Calculated properties

With r²SCAN, we obtain for B<sub>4</sub>Ti<sub>3</sub> in Immm an elastic shear modulus of 227 GPa and a Young's modulus of 513 GPa.
With r²SCAN, we obtain for MgMn<sub>2</sub>Ni<sub>9</sub> in P4/mmm an elastic shear modulus of 89 GPa and a Young's modulus of 227 GPa.
Calculations on BiGePr in Cmcm with r2SCAN+rVV10 yield an elastic shear modulus of 41 GPa and a Young's modulus of 103 GPa.
With r²SCAN, we obtain for MoPt<sub>2</sub>Si<sub>3</sub> in Pmc2<sub>1</sub> an elastic shear modulus of 104 GPa and a Young's modulus of 267 GPa.
With r²SCAN, we obtain for Rh4Zn3Sb in I4/mmm an elastic shear modulus of 85 GPa and a Young's modulus of 222 GPa.
Calculations on BiCEr<sub>2</sub> in P6<sub>3</sub>/mmc with r²SCAN yield an elastic shear modulus of 49 GPa and a Young's modulus of 123 GPa.
With r²SCAN, we obtain for Pd<sub>7</sub>Te in Fm-3m an elastic shear modulus of 26 GPa and a Young's modulus of 73 GPa.
With r²SCAN, we obtain for La4B6O15 in C2/c an elastic shear modulus of 74 GPa and a Young's modulus of 193 GPa.
With r²SCAN, we obtain for Sr2AgScO4 in P4/mmm an elastic shear modulus of 31 GPa and a Young's modulus of 83 GPa.
Calculations on infinite-layer LaNiO<sub>2</sub> with r²SCAN yield an elastic shear modulus of 73 GPa and a Young's modulus of 190 GPa.
With r²SCAN, we obtain for HfNi2 in I4/mmm an elastic shear modulus of 35 GPa and a Young's modulus of 97 GPa.
With r²SCAN, we obtain for BaSe3 in P-421m an elastic shear modulus of 20 GPa and a Young's modulus of 51 GPa.
With r²SCAN, we obtain for Pt<sub>15</sub>Se<sub>16</sub>Tc in Fmmm an elastic shear modulus of 23 GPa and a Young's modulus of 65 GPa.
Calculations on CrInMgO<sub>4</sub> in Imma with r²SCAN yield an elastic shear modulus of 70 GPa and a Young's modulus of 184 GPa.
Calculations on MgMnTe2 in Pna21 with r2SCAN+rVV10 yield an elastic shear modulus of 12 GPa and a Young's modulus of 33 GPa.
Calculations on HgOSr<sub>3</sub> in Pm-3m with r2SCAN+rVV10 yield an elastic shear modulus of 22 GPa and a Young's modulus of 57 GPa.
With r²SCAN, we obtain for CaNi<sub>2</sub>O<sub>5</sub> in Pmmn an elastic shear modulus of 40 GPa and a Young's modulus of 105 GPa.
Calculations on Ir<sub>2</sub>Te<sub>2</sub>Y<sub>5</sub> in Cmce with r²SCAN yield an elastic shear modulus of 29 GPa and a Young's modulus of 76 GPa.
Calculations on CP<sub>2</sub>Sc<sub>4</sub> in Pbam with r²SCAN yield an elastic shear modulus of 67 GPa and a Young's modulus of 165 GPa.
Calculations on ZrTi3N4 in Cmmm with r2SCAN+rVV10 yield an elastic shear modulus of 186 GPa and a Young's modulus of 459 GPa.
With r2SCAN+rVV10, we obtain for BaLa<sub>2</sub>Te<sub>4</sub> in I-42d an elastic shear modulus of 26 GPa and a Young's modulus of 66 GPa.
With r²SCAN, we obtain for CrNi<sub>4</sub> in I4/m an elastic shear modulus of 101 GPa and a Young's modulus of 260 GPa.
Calculations on CoGe<sub>2</sub>Zr<sub>3</sub> in Pnma with r²SCAN yield an elastic shear modulus of 71 GPa and a Young's modulus of 180 GPa.
Calculations on Cu2Au3 in I4/mmm with r²SCAN yield an elastic shear modulus of 27 GPa and a Young's modulus of 76 GPa.
Calculations on Al<sub>3</sub>Co<sub>4</sub>Si in P4/mmm with r²SCAN yield an elastic shear modulus of 121 GPa and a Young's modulus of 303 GPa.
Calculations on ordered IrAs<sub>2.875</sub>P<sub>0.125</sub> in Pm with r²SCAN yield an elastic shear modulus of 98 GPa and a Young's modulus of 240 GPa.
With r2SCAN+D4, we obtain for AgAuCl<sub>4</sub> (silver tetrachloroaurate) in C2/c an elastic shear modulus of 6 GPa and a Young's modulus of 17 GPa.
Calculations on GaSiSr<sub>2</sub> in Amm2 with r2SCAN+rVV10 yield an elastic shear modulus of 31 GPa and a Young's modulus of 75 GPa.
Calculations on AlGd<sub>3</sub>O in Pm-3m with r2SCAN+rVV10 yield an elastic shear modulus of 53 GPa and a Young's modulus of 131 GPa.
With r²SCAN, we obtain for AuCaMg<sub>2</sub> in Cmcm an elastic shear modulus of 24 GPa and a Young's modulus of 60 GPa.
With r²SCAN, we obtain for full-Heusler Ni<sub>2</sub>SnTi an elastic shear modulus of 47 GPa and a Young's modulus of 129 GPa.
With r²SCAN, we obtain for CuMn<sub>2</sub>Pd<sub>6</sub> in P4<sub>2</sub>/mnm an elastic shear modulus of 56 GPa and a Young's modulus of 150 GPa.